First-principles data

Task: estimate the r2SCAN+rVV10 with HSE06 band edges result for F replacing Se in cristobalite-like germanium(IV) selenide (I-42d) (dopant-favourable growth limit, (Δμ_F, Δμ_Se) = (-3.32, -0.42) eV with respect to the elements) (remark: not checked against measurements).
Answer: energy of formation for net charge -2 with the electron chemical potential at the VBM 4.68 eV

Q: What does r²SCAN give for a freestanding 0.44 nm (10-10) film of Pd2Al3 (P-3m1) (4 atomic planes, top and bottom surfaces terminated by aluminum) (remark: this method missed its lab check on elements' work functions)?
A: The WF is 4.27 eV.

Task: estimate the HSE result for Ta replacing Zr neighboring Ga replacing Zr in m-zirconium(IV) oxide (charge -1, spin 1/2, about C1 symmetry, nucleus: Ta with 7 O at 2.02 to 2.22 Å, part of the defect and with the most spin).
Answer: integrated spin magnetization in the atom's Voronoi volume 0.613 electrons, s-orbital spin population in the atom's PAW sphere 0.077 electrons, integrated p spin density inside the atomic PAW sphere 0.002 electrons, integrated d spin density inside the atomic PAW sphere 0.602 electrons and f-electron spin density integrated over the atomic PAW sphere 0.001 electrons

Task: estimate the HSE06 ΔSCF on r2SCAN+rVV10 geometries result for an O atom (bonded to C; one of 2 alike) of intact adsorbed CoCp(CO)2 on dehydrated a-SiO2 (strained, exposed Si sites, 1.4 free OH nm⁻²) (coverage = 0.69/nm2) (remark: not checked against measurements; one small patch, and a learned potential made the glass; the surface is metastable, as it has a lower form; at best metastable, as a reacted form is lower).
Answer: core-level O 1s binding-energy shift (relative to O bonded to C in gaseous CoCp(CO)2) 1.13 eV

Task: estimate the RPBE//rev-vdW-DF2 result for Ru(chd)(CO)2 adsorbed on Al/Ru-terminated RuAl(110) (chd: 1,3-cyclohexadiene) (remark: the same calculation in rev-vdW-DF2 missed its lab check).
Answer: reaction energy to form it from solid ruthenium and gaseous CH4, H2O and H2 9.79 eV

Task: estimate the binary-encounter-Bethe (BEB) theory on G0W0 levels//ωB97X-D3(BJ) result for gaseous RhI3 (name: rhodium triiodide) (remark: not checked against measurements; a ground state's spin is unsure).
Answer: peak value of the total electron ionisation cross-section Q_ion 22.8 Å² and electron energy at which the ionization cross section peaks 59 eV

Task: estimate the RPBE//rev-vdW-DF2 result for CH3CH2OH* decomposition to CH2CH2OH* and H* on the (111) face of rhodium carrying 1.9 acetylacetonate groups per square nanometer (1.57 nm² cell, acac: acetylacetonate) (remark: the reactant is unbound in this method, so this means little).
Answer: forward barrier Ea,fwd, referenced to the adsorbed reactant 1.14 eV

Task: estimate the r2SCAN+rVV10 + harmonic transition-state theory on rescaled r2SCAN geometries and vibrations result for He migration by the interstitial mechanism in Ti2N (P42/mnm) (in the slowest direction, within the (001) plane) (remark: not checked against measurements; in at least one functional the barrier is too small to resolve; rough, as the barrier is comparable to kT).
Answer: log₁₀[D(100 °C)/(m² s⁻¹)] -14.6, log₁₀[D(400 °C)/(m² s⁻¹)] -11.3, log₁₀[D(800 °C)/(m² s⁻¹)] -9.8, diffusion activation energy Q (from the slope of the Arrhenius plot at 400 °C) 0.54 eV and common logarithm of the diffusion frequency factor D₀ in m²/s at 400 °C -7.3

Task: estimate the rev-vdW-DF2 on r2SCAN+rVV10 geometries result for the reaction La-O + CH3OH → La-OCH3 + H-O of one molecule with one La-O bond in La2O3 with an amorphous structure (one typical reaction site, bond length 2.48 Å, first shell of the attacked La: 7 O, of the leaving O: 4 La at 93°, 98° and 103° to the bond) (remark: the same calculation in r2SCAN+rVV10 missed its lab check on reaction energies; a learned potential made the glass; other bonds change too; the search is unsure in glasses with a metal; the molecule falls apart with no barrier; the attacked bond doesn't fully break).
Answer: reaction energy relative to the gas-phase molecule and the pristine glass (negative = exothermic) 0.45 eV

Task: estimate the rev-vdW-DF2 result for substitutional In on the Si site 4.5 Å below the Mo/Si-terminated (110) surface of tetragonal MoSi2 (remark: this method missed its lab check on pure metals).
Answer: reaction energy of In-for-Si substitution by InH3 gas, with 3/2 H2(g) and solid Si as by-products 0.21 eV

Q: What does DD-PBE0 on HSE06 geometries give for N on C's site next to a vacancy of Si in 3C-SiC (F-43m) (3C polytype, charge -1, spin 1, about C3v symmetry, nucleus: C with 4 Si at 1.88 to 1.91 Å, 2.97 Å from the atom with the most spin, mean of 6 alike)?
A: The carbon-13 contact hyperfine coupling is 6.57 MHz, the axial component b of the carbon-13 hyperfine tensor (A∥ = a + 2b) is 1.72 MHz and the integrated spin magnetization in the atom's Voronoi volume is 0.031 electrons.

Task: estimate the r2SCAN+rVV10 result for one Cs atom on free-standing single-layer 1T-PtSe2 with one Pt atom removed (adsorbed from above).
Answer: Cs Bader charge 0.87 e, Hirshfeld-partitioned spin magnetization on Cs 0.01 μ_B, M_tot 1 μ_B and shortest Cs-Se distance 3.43 Å

Q: What does r²SCAN give for an O atom (bonded to 2 In and 2 Ga; 3.48 Å from the defect) at interstitial H (charge -1; as a hydroxyl; nearest metals Ga at 2.3 Å, Ga at 2.5 Å, Ga at 2.5 Å, Ga at 2.9 Å and In at 3.3 Å) in amorphous In-Ga-Zn-O (In:Ga:Zn = 1:4:1) (remark: not checked against measurements; a learned potential made the glass; metals trap two of the electrons, and in HSE06 such forms are almost never as stable as charge +1; includes a lasting rearrangement of the glass; without the cell's charged background, about 0.2 eV higher per unit of positive charge; with the core hole its sign may differ)?
A: The initial-state contribution to the O 1s binding energy shift from the average over O atoms in the defect-free film is 0.82 eV and the O 1s binding energy shift without final-state effects, relative to the same atom in the absence of the defect is 0.18 eV.

Q: What does HSE06 on r2SCAN geometries give for an O atom (bonded to 2 Ga and 1 Zn; 3.08 Å from the defect) at an O vacancy holding one H (charge -1; as H on metal; the missing O was bonded to 1 Ga and 2 Zn; nearest metals Zn at 1.5 Å, Ga at 1.6 Å, Zn at 1.9 Å, Ga at 3.2 Å and Zn at 3.2 Å) in amorphous gallium zinc oxide with an atomic Ga:Zn ratio of 1:2 (remark: such values missed their lab check; a learned potential made the glass; metals trap two of the electrons, and in HSE06 such forms are almost never as stable as charge +1)?
A: The ¹⁷O NMR quadrupolar coupling parameter C_Q is 4.76 MHz.

Task: estimate the HSE06 on r2SCAN geometries result for an O atom (bonded to 2 Ga and 1 Zn; 2.20 Å from the defect) at an O vacancy holding one H (charge +1; as H on metal; the missing O was bonded to 2 Ga and 1 Zn; nearest metals Ga at 1.9 Å, Zn at 2.0 Å, Ga at 2.5 Å, Ga at 2.5 Å and Zn at 3.5 Å) in amorphous Ga-Zn oxide (Ga:Zn = 2:1) (remark: such values missed their lab check; a learned potential made the glass; includes a lasting rearrangement of the glass).
Answer: ¹⁷O NMR quadrupolar coupling parameter C_Q 4.98 MHz

Task: estimate the DD-PBE0 on HSE06 geometries result for Zn on Si's site next to interstitial Li in diamond cubic Si (Fd-3m) (charge 0, spin 1/2, about C1 symmetry, nucleus: Si with 4 Si at 2.36 to 2.37 Å, 3.82 Å from the atom with the most spin) (remark: probably depends on the cell's size).
Answer: integrated spin magnetization in the atom's Voronoi volume 0.029 electrons

Task: estimate the G0W0@ωB97X-D3(BJ)//ωB97X-D3(BJ) result for gaseous MoCl2(OMe) (name: dichloro(methoxo)molybdenum) (remark: not checked against measurements).
Answer: IE of occupied level 1, numbered from the top with degenerate levels merged 8.8 eV, IE of occupied level 2, numbered from the top with degenerate levels merged 8.9 eV, IE of occupied level 3, numbered from the top with degenerate levels merged 9.3 eV, IE of occupied level 4, numbered from the top with degenerate levels merged 11.4 eV, IE of occupied level 5, numbered from the top with degenerate levels merged 11.8 eV and IE of occupied level 6, numbered from the top with degenerate levels merged 11.9 eV

Q: What does DFT-LDA give for (Ga, Li)-codoped rock-salt MgO (1 Ga and 1 Li replacing Mg, 16 formula units) (most stable configuration found, fully relaxed, I4/mmm symmetry, pseudocubic a ≤ b ≤ c) (remark: the same calculation in PBEsol on the r2SCAN+rVV10 structure missed its lab check)?
A: The ε∞ along a is 3.19, the high-frequency relative permittivity ε∞ in the b direction is 3.19 and the ε^∞_cc is 3.19.

Task: estimate the binary-encounter-Bethe (BEB) theory on G0W0 levels//ωB97X-D3(BJ) result for gaseous AsH2(OtBu) (name: (tert-butoxy)arsine) (remark: not checked against measurements).
Answer: electron-impact ionisation rate coefficient for Maxwellian electrons at kT = 2 eV 3.7e-16 m³/s, electron-impact ionisation rate coefficient for Maxwellian electrons at kT = 3 eV 3.3e-15 m³/s, electron-impact ionisation rate coefficient for Maxwellian electrons at kT = 5 eV 2.3e-14 m³/s and electron-impact ionisation rate coefficient for Maxwellian electrons at kT = 10 eV 1.2e-13 m³/s

Task: estimate the unimolecular rate theory on r2SCAN-D4//PBE0-D3(BJ) result for gaseous AlH2(iPr-amd) (10 Pa in 100 Pa of N2, iPr-amd: N,N'-diisopropylacetamidinate) (remark: the same calculation in ωB97M-V missed its lab check on main-group rates; a structure keeps a stray imaginary mode).
Answer: log10 of the upper-bound overall first-order rate of one-step unimolecular decomposition in s⁻¹ at 400 °C -1.9

Task: estimate the HSE result for a native N interstitial neighboring B replacing Al in w-aluminium nitride (charge +2, spin 1/2, about Cs symmetry, nucleus: N with 1 N at 1.40 Å and 3 Al at 1.90 to 2.09 Å, 1.4 Å from the atom with the most spin).
Answer: a_iso(¹⁴N) 1.97 MHz, ¹⁴N dipolar HFCC A_dip (A∥ = A_iso + 2A_dip) 8.09 MHz, quadrupolar coupling constant CQ for nitrogen-14 5.28 MHz, asymmetry parameter η 0.33, integrated spin magnetization in the atom's Voronoi volume 0.140 electrons and s-orbital spin population in the atom's PAW sphere 0.002 electrons

Q: What does rev-vdW-DF2 give for an ordered monolayer of the amine C18H39N (R-NH2 → RNH2*, R = octadecyl) on bare CoSi2(111), ending in a Si-Co-Si trilayer (remark: this kind of calculation missed its lab check; at one density or more, not every molecule is bonded to the surface)?
A: The grafting density giving the lowest per-molecule energy (of 3.28, 4.1 and 5.47) is 3.28 molecules/nm².

Task: estimate the GGA-PBEsol result for the band of the skeletal bend at C bonded to O, two Ru and W (mixed with the W-C stretch of C bonded to O and W; the 2nd highest in wavenumber of 3 such; one mode per cell) at the reacting site after the step W(CO)6 → W(CO)5* + CO* on pristine Ru(0001) slab (lateral cell size 1.0 nm²) (remark: such values missed their lab check in r2SCAN+rVV10; the product may have lower forms).
Answer: harmonic vibrational wavenumber ν̃ 389 cm^-1

Task: estimate the RPBE result for an Os adatom on Ni(100).
Answer: adatom–Ni bond length (shortest) at the lowest-barrier diffusion transition state 2.26 Å, hTS of the easiest hop (zero at the clean surface's outermost atom) 1.71 Å, q_Bader at the saddle point of the easiest hop -0.11 e and abs(ms) of the adatom from Hirshfeld partitioning, saddle point of the lowest-barrier hop 2.62 μ_B

Q: What does HSE give for Pd on Ti's site in rutile TiO2 (P42/mnm) (charge -1, spin 1/2, about D2h symmetry, nucleus: Ti with 6 O at 1.87 to 2.00 Å, 3.58 Å from the atom with the most spin, mean of 4 alike) (remark: hardly checked against measurements for such a metal)?
A: The ⁴⁷Ti principal hyperfine coupling constant (smallest in magnitude) is 0.61 MHz, the intermediate-magnitude principal value of the ⁴⁷Ti hyperfine tensor is 1.37 MHz, the principal titanium-47 hyperfine parameter of greatest magnitude is 2.74 MHz and the core correction A1c to the isotropic ⁴⁷Ti HFCC is 1.59 MHz.

Task: estimate the PBEsol ΔSCF on r2SCAN+rVV10 geometries result for a surface Co atom (bonded to 9 Co, and to C and Al of the adsorbate; 0.1 Å above the adsorbate-free surface's top heavy atom) beside the adsorbed product of the step AlMe* → Al* + Me* (earlier: AlMe3 monomer dissociates at its bond to Me, then the fragment gives Me to the face) on pristine cobalt (0001) substrate (coverage = 1.19/nm2) (remark: its lab check passed, but had no case like this; the product may have lower forms; about the mean of a spin-split line).
Answer: ΔEB(Co 2p3/2) relative to the substrate line -0.20 eV

Task: estimate the HSE result for O on N's site next to a vacancy of Ga in wurtzite GaN (P63mc) (net spin 1 μB at charge -1 and 0 μB at charge -2) (remark: such energies were too low in their lab check).
Answer: vertical emission energy for recombination of a conduction band electron with the defect in charge state -1 0.72 eV, E_opt (vertical), electron photoionization to the conduction band from charge -2 1.93 eV, Eem for hole capture at q = -2 (vertical, if radiative) 1.28 eV and vertical optical ionization energy, hole to the valence band, initial charge state -1 2.50 eV

Task: estimate the TASK on r2SCAN geometries result for GaSb (F-43m) with S on 3.12% of the Sb sites (5.5×10²⁰ cm⁻³) (periodic array of neutral dopants, at the undoped r2SCAN+rVV10 lattice, no spin-orbit coupling) (remark: not checked against measurements).
Answer: L-valley energy relative to the conduction band minimum in the undoped host 0.225 eV and EΔ − E_CBM (undoped, valley at k = 0.81 kX) 0.684 eV

Task: estimate the PBEsol on r2SCAN+rVV10 geometries result for an MFM capacitor at V = 0 (film: Pca21 Hf0.5Zr0.5O2 (001), both electrodes: RuO2 (100) with O termination) (8 cation planes thick, ordered alloy, rutile RuO2 strained to fit the film, abrupt single-domain model, polarization counted from cubic fluorite, with 1/2 O added for each outermost cation at its top interface, polarized away from the top interface) (remark: not checked against measurements; sensitive to spin; the film became distorted at an interface; sensitive to spin in the reference capacitor; the reference film became distorted at an interface).
Answer: change in conduction band offset at the top electrode relative to the stoichiometric interface 0.36 eV

Task: estimate the HSE06 (partly with r2SCAN force constants) + T-matrix and Boltzmann transport result for As on In's site in ZnInGaO4 (R3m) (ordered model, neutral, 1e20 defects/cm³) (remark: the same calculation in r2SCAN missed its lab check; the real, disordered material conducts heat much less well).
Answer: average phonon-defect scattering rate at 3 THz due to the mass difference only 10 ns⁻¹

Task: estimate the r²SCAN result for Na replacing In in bixbyite diindium trioxide (6-coordinate In site, mean In–O bond length 2.19 Å, spin-only moments 1 μB (charge +1) and 0 μB (charge 0)) (remark: the same atoms are lower as another defect; the host itself traps this carrier about as well; this method missed its lab check).
Answer: (+/0) thermodynamic transition level above the valence band edge 0.37 eV and (+/0) thermodynamic transition level below the conduction band edge 1.29 eV

Task: estimate the DD-PBE0 on HSE06 geometries result for a native O interstitial neighboring Ge replacing Ga in β-gallium sesquioxide (charge 0, spin 1/2, on the Ga site with 4 O at a mean 1.84 Å, about C1 symmetry, nucleus: Ga with 4 O at 1.83 to 1.86 Å, 2.64 Å from the atom with the most spin) (remark: this charge is never the stable one).
Answer: nuclear quadrupole coupling constant (NQCC) of gallium-69 25.5 MHz and integrated spin magnetization in the atom's Voronoi volume -0.005 electrons